Computed values

| Compound | Case | Theory | Remark | Quadrupole coupling C_Q of ¹⁷O [MHz] | Field-gradient asymmetry η |
|---|---|---|---|---|---|
| amorphous InGaZnO4 (a-InGaZnO4) | O atom (bonded to 1 In and 3 Zn; 3.73 Å from the defect) at interstitial H (charge -1; as a hydroxyl; nearest metals Zn at 2.3 Å, In at 2.4 Å, Zn at 2.4 Å, Zn at 2.5 Å and Zn at 2.8 Å) | r2SCAN meta-GGA | such values missed their lab check; a learned potential made the glass; it may ionize in a larger cell; metals trap two of the electrons, and in HSE06 such forms are almost never as stable as charge +1; includes a lasting rearrangement of the glass | 2.36 | 0.51 |